{"formula": "Zn5CdS2SeTe3", "sg": "#8", "xc": "PET-OMat-S (machine-learned potential)", "Voigt–Reuss–Hill shear modulus [GPa]": 23.13, "E_Hill [GPa]": 59.97, "maximum zone-centre phonon frequency ω_max of the modelled cell [cm^-1]": 279.5, "mixing enthalpy with respect to Cm Cd6S2SeTe3 and Cm Zn6S2SeTe3 [meV per atom]": -5.626, "Voigt-Reuss-Hill Poisson ratio ν_VRH": 0.296, "longitudinal wave velocity of the polycrystalline aggregate [km s⁻¹]": 3.964}
{"formula": "Y3Pd2Ga3Ge(10-10) surface", "sg": "#189", "case": "6.4 Å film", "xc": "PET-OMat-S (machine-learned potential)", "γ_surf [J/m²]": 1.13}
{"formula": "GaBN2(11-20) surface", "sg": "#156", "case": "4.3 Å film", "xc": "DFT-PBEsol", "CBM depth below vacuum [eV]": 3.76}
{"formula": "Bi4S3Te3", "sg": "Cm", "case": "neutral Te-on-Bi antisite (site 3 of 4), 30-atom cell", "xc": "r2SCAN+D3(BJ)", "average outward relaxation of the first-neighbor shell around the defect [Å]": 0.005, "maximum change in position of a host atom [Å]": 0.149}
{"formula": "MgPd5Zn2(100) surface", "sg": "#139", "case": "8.2 Å film", "xc": "PET-OMAD-S (machine-learned potential)", "γ_surf [J/m²]": 1.52}
{"formula": "BaIrGa6", "sg": "P4/mmm", "case": "neutral Ga vacancy (next to 5 Ga), 32-atom cell, from the pure elements", "xc": "DFT-PBEsol", "energy of formation [eV]": 1.30}
{"formula": "TiS2I2", "sg": "#12", "case": "two-dimensional structure, 3 layers", "xc": "HSE12s", "ionization energy [eV]": 6.41}
{"formula": "Ru5Rh", "sg": "R32", "case": "(10-10) surface, 4.0 Å film", "xc": "DFT-PBEsol", "γ_surf [J/m²]": 3.50}